Task: estimate the DFT (r2SCAN) result for a La2MgZrO6(112) slab in P21/c.
Answer: ionization potential 6.0 eV